With r2SCAN, we obtain for Cs2TlCa2F7 (space group I4/mmm) a ΔH$_{f}$ of -3.40 eV atom⁻¹.
Calculations on monoclinic CsPaGeO$_{5}$ (space group C2/c, No. 15) with r2SCAN yield a ΔH$_{f}$ of -2.73 eV atom⁻¹.
With r2SCAN, we obtain for orthorhombic CaNi$_{5}$Al$_{7}$ (space group Imm2, No. 44) a ΔH$_{f}$ of -0.53 eV atom⁻¹.
Calculations on trigonal Ba$_{3}$Fe$_{2}$AlO$_{9}$ (space group P$\bar{3}$m1, No. 164) with r2SCAN+U yield a ΔH$_{f}$ of -2.37 eV atom⁻¹.
With r2SCAN, we obtain for tetragonal Zr$_{2}$VZnN (space group P4/mmm, No. 123) a ΔH$_{f}$ of -0.90 eV atom⁻¹.
With r2SCAN+rVV10, we obtain for tetragonal Cd$_{2}$SnCl$_{8}$ (space group I$\bar{4}$2m, No. 121) a ΔH$_{f}$ of -1.25 eV atom⁻¹.
With r2SCAN, we obtain for hexagonal Nd$_{3}$Co$_{11}$B$_{4}$ (space group P6/mmm, No. 191) a ΔH$_{f}$ of -0.19 eV atom⁻¹.
With r2SCAN+U, we obtain for monoclinic BaGaUO$_{5}$ (space group C2/c, No. 15) a ΔH$_{f}$ of -3.09 eV atom⁻¹.
With r2SCAN, we obtain for orthorhombic ScSn$_{5}$ (space group Cmmm, No. 65) a ΔH$_{f}$ of -0.06 eV atom⁻¹.
Calculations on triclinic CoCl$_{3}$F$_{4}$ (space group P$\bar{1}$, No. 2) with r2SCAN+U+rVV10 yield a ΔH$_{f}$ of -1.12 eV atom⁻¹.
Calculations on monoclinic Sr$_{2}$AcPaAs$_{4}$ (space group P2/m, No. 10) with r2SCAN+rVV10 yield a ΔH$_{f}$ of -1.48 eV atom⁻¹.
With r2SCAN+rVV10, we obtain for Ruddlesden-Popper Ba$_{3}$Zr$_{2}$S$_{7}$ (space group P4$_{2}$/mnm, No. 136) a ΔH$_{f}$ of -2.21 eV atom⁻¹.